DFT results

Q: What does r²SCAN+SOC give for IrRhIn2 (110) [Fm-3m, #225] (6.8 Å thick layer)?
A: The work function Φ is 4.74 eV.

Q: What does vdW-DF give for Cs2RbCrF6 [Fm-3m, #225]?
A: The maximum spin magnetic moment on a single atom is 2.727 μ_B.

Q: What does HSE06 give for BaCrS3 (10-10) [P6_3/mmc, #194] (22.8 Å thick layer)?
A: The work function Φ is 4.50 eV.

Task: estimate the HSE06 result for a Sb-for-Te substitution (Sb_Te) (site 2 of 5) in Pb2Sn8Se5Te5 [P1, #1] (sublattice concentration 1/10).
Answer: substitution energy E_sub 0.78 eV

Q: What does HSE06 give for Lu substituting for In in φ-AgIn2 [I4/mcm] (1 in 16) (remark: doubtful: it includes the strain energy of another functional's geometry)?
A: The substitution energy E_sub is -0.92 eV.

Q: What does HSE06 give for the (001) surface of CaV2O6 (calcium metavanadate) [C2/c, #15] (11.1 Å thick layer)?
A: The calculated direct band gap is 4.265 eV.

Task: estimate the r2SCAN result for Ni3In4 (110) [C2/m, #12] (7.8 Å thick layer).
Answer: work function Φ 4.23 eV

Q: What does r²SCAN+SOC give for Ti3WRu2 [P4/mmm, #123]?
A: The average DOS within approximately ±0.2 eV of the Fermi level is 0.551 states/eV per atom.

Q: What does HSE06 give for Mg6CoSn2 [P-62m]?
A: The average DOS within approximately ±0.4 eV of the Fermi level is 0.310 states/eV per atom.

Task: estimate the BEEF-vdW result for Ca4AuSnN2 [Amm2, #38] (remark: doubtful: it includes the strain energy of another functional's geometry).
Answer: enthalpy of formation -0.77 eV atom⁻¹

Q: What does r2SCAN give for the (010) surface of Sn2Si5C [Cm] (5.8 Å film)?
A: The calculated band gap is 0.00 eV.

Task: estimate the PBEsol result for a neutral Zr vacancy (site 1 of 3) in Zr5N2 [P-1] (28-atom cell, N-rich).
Answer: formation energy E_f 2.19 eV